{"formula": "protonolysis reaction MoBr4(g) + HCl(g) → MoBr3Cl(g) + HBr(g)", "xc": "CCSD(T)//ωB97X-D3(BJ)", "remark": "the same calculation in ωB97M-V missed its lab check on activation energies; part of the path wasn't followed, so the barrier may be higher; its basis overbinds saddles with such heavy atoms, so the barrier is probably too low", "activation enthalpy at 298 K (from separated reactants, triplet path) [kJ/mol]": 56.8}
{"formula": "protonolysis reaction MoO2(NH2)Br(g) + NH3(g) → MoO2(NH2)2(g) + HBr(g)", "xc": "PBE0-D3(BJ)//ωB97X-D3(BJ)", "remark": "the same calculation in ωB97M-V missed its lab check on activation energies; the saddle lies below the separated products", "activation enthalpy at 298 K (from separated reactants, singlet path) [kJ/mol]": 44.3}
{"formula": "protonolysis reaction BClI2(g) + HI(g) → BI3(g) + HCl(g)", "xc": "PBE0-D3(BJ)//ωB97X-D3(BJ)", "remark": "the same calculation in ωB97M-V missed its lab check on activation energies", "activation enthalpy at 298 K (from separated reactants, singlet path) [kJ/mol]": 80.4}
{"formula": "gas-phase abstraction Ti(CH3)2Cp2 + H → Ti(CH2)(CH3)Cp2 + H2", "xc": "r2SCAN-D4//ωB97X-D3(BJ)", "remark": "the same calculation in ωB97M-V missed its lab check on activation energies", "activation enthalpy at 298 K (from separated reactants, doublet path) [kJ/mol]": -11.6}
{"formula": "the gas-phase oxidative addition Ru(Me-amd)2(CO) + Si2H6 → Ru(Me-amd)2(SiH3)2(CO)", "case": "Me-amd: N,N'-dimethylacetamidinate", "xc": "PW6B95-D3(BJ)//ωB97X-D3(BJ)", "remark": "the same calculation in ωB97M-V missed its lab check on activation energies", "activation enthalpy at 298 K (from separated reactants, singlet path) [kJ/mol]": -27.1}
{"formula": "gas-phase abstraction Cu(hfac)(cod) + OH → Cu(cyclo[CH2CH2CHCHCH2CHCHCH])(hfac) + H2O", "case": "cod: 1,5-cyclooctadiene, hfac: hexafluoroacetylacetonate", "xc": "PBE0-D3(BJ)//ωB97X-D3(BJ)", "remark": "the same calculation in ωB97M-V missed its lab check on activation energies", "activation enthalpy at 298 K (from separated reactants, doublet path) [kJ/mol]": -67.8}
{"formula": "the gas-phase ligand exchange Nb(N(CH3)2)5 + Si2H6 → NbH(N(CH3)2)4 + CH3N(CH3)SiH2SiH3", "xc": "PW6B95-D3(BJ)//ωB97X-D3(BJ)", "remark": "not checked against measurements", "activation enthalpy at 298 K (from separated reactants, singlet path) [kJ/mol]": 36.7}
{"formula": "gas-phase protolysis ScCp2Cl + HCOOH → Sc(HCOO)CpCl + CpH", "xc": "ωB97M-V//ωB97X-D3(BJ)", "remark": "this method missed its lab check on activation energies", "activation enthalpy at 298 K (from separated reactants, singlet path) [kJ/mol]": -14.1}
{"formula": "gas-phase protolysis TaH3Cp2 + HBr → TaH2Cp2Br + H2", "xc": "PW6B95-D3(BJ)//ωB97X-D3(BJ)", "remark": "the same calculation in ωB97M-V missed its lab check on activation energies", "activation enthalpy at 298 K (from separated reactants, singlet path) [kJ/mol]": 40.0}
{"formula": "protonolysis reaction WCl5(g) + H2O2(g) → W(OOH)Cl4(g) + HCl(g)", "xc": "CCSD(T)//ωB97X-D3(BJ)", "remark": "the same calculation in ωB97M-V missed its lab check on activation energies; strong spin-orbit coupling is left out; its basis overbinds saddles with such heavy atoms, so the barrier is probably too low", "activation enthalpy at 298 K (from separated reactants, doublet path) [kJ/mol]": 8.4}
{"formula": "the gas-phase protolysis Rh(MeCp)(chd) + CH3CH2OH → Rh(CH3CH2O)(chd) + MeCpH", "case": "MeCpH: 1-methylcyclopentadiene, chd: 1,3-cyclohexadiene", "xc": "r2SCAN-D4//ωB97X-D3(BJ)", "remark": "the same calculation in ωB97M-V missed its lab check on activation energies; the saddle lies below the separated products", "activation enthalpy at 298 K (from separated reactants, singlet path) [kJ/mol]": 100.1}